DFT results

With HSE, we obtain for a P vacancy near the interface of Al2O3 on In-terminated InP(001) (1.9 Å into the InP from interface 2, the lower cation-terminated (001) face of InP against Al2O3, at a site bonded to 4 In) (remark: one site in one model; this method missed its lab check) an isotropic hyperfine coupling constant A_iso of the 115In nucleus with the most spin density, charge state -2 of 4155.9 MHz.
Calculations on CH adsorbed on Si-terminated Mo3Si(110) precovered with 17.7 Si per nm² (1.35 nm² cell) with RPBE//rev-vdW-DF2 (remark: the same calculation in rev-vdW-DF2 missed its lab check on clean surfaces; the surface itself rearranges; an adsorbed state may be short-lived; the search may have missed a lower arrangement of the layer) yield a formation energy (reference species: CH4(g), H2(g)) of 1.14 eV and a weakening of adsorption relative to the clean surface (positive if weaker) of -0.53 eV.
With PBEsol on HSE06 geometries, we obtain for Zr substituting for Al adjacent to Zn substituting for Al (Zr_Al–Zn_Al) in corundum (aluminum oxide) (+1 charge state, S = 1/2, symmetry close to C1) a total aluminum spin population of -0.01 electrons, a total oxygen spin population of 0.96 electrons, a total zinc spin population of 0.05 electrons and a total zirconium spin population of 0.00 electrons.
Calculations on a Ga atom (bonded to 5 O; to 4 O without the defect; 3.96 Å from the defect) at interstitial H (charge -1; as H on metal; nearest metals Ga at 1.6 Å, Zn at 2.4 Å, Ga at 2.8 Å, Zn at 2.9 Å and Ga at 3.0 Å) in amorphous phase of In-Ga-Zn-O with 1:4:1 cation stoichiometry with HSE06 on r²SCAN geometries (remark: such values missed their lab check; a learned potential made the glass; usually not the lowest form at this charge) yield a gallium-71 quadrupolar coupling C_Q of -12.5 MHz.
Calculations on the reaction Ru(EtCp)(dmpd)* → Ru(EtCp)* + dmpd* on Ru(10-15) precovered with 5.9 NH per nm² (1.69 nm² cell, dmpd: 2,4-dimethylpentadienyl) with r²SCAN+rVV10//rev-vdW-DF2 (remark: the same calculation in rev-vdW-DF2 missed its lab check on clean surfaces' barriers; the layer rearranges into a higher form than its reference, and a lower one may exist; the search may have missed a lower arrangement of the layer) yield an activation energy from the adsorbed reactant of 0.76 eV and a saddle-point energy with respect to the gaseous reactant of -1.62 eV.
Calculations on Si substituting for Zr adjacent to C substituting for O (Si_Zr–C_O) in monoclinic zirconium dioxide (P2_1/c) (charge +1, spin 1/2, on the O site with 4 Zr at a mean 2.21 Å, about C1 symmetry, nucleus: O with 1 C at 1.43 Å and 3 Zr at 2.14 to 2.41 Å, 1.43 Å from the atom with the most spin) with HSE (remark: this charge is never the stable one) yield a Np↑ − Np↓ in the atom's PAW sphere of 0.081 electrons.
With r²SCAN, we obtain for an In atom (bonded to 5 O; 3.54 Å from the defect) at interstitial H (charge +1; as a hydroxyl; nearest metals Ga at 2.4 Å, Ga at 2.5 Å, Ga at 2.5 Å, Ga at 2.6 Å and In at 3.2 Å) in amorphous In-Ga oxide (In:Ga = 1:1) (remark: such values missed their lab check, which had only other elements; a learned potential made the glass) a quadrupole coupling constant C_Q of ¹¹⁵In of 234 MHz and a quadrupolar asymmetry parameter ηQ of 0.85.
Calculations on Ta(NtBu)(NEt2)3 adsorbed on hydroxylated wurtzite ZnO(0001), with 5.6 bridging OH per nm² (undissociated, 0.69 molecules/nm²) with HSE06-D3//r²SCAN+rVV10 (remark: not checked against measurements; partly dissociated, with a bond stretched by over 18%; the slab has an unscreened polarization field; a bond of the surface opens) yield a binding energy to the surface (negative if bound) of -2.34 eV.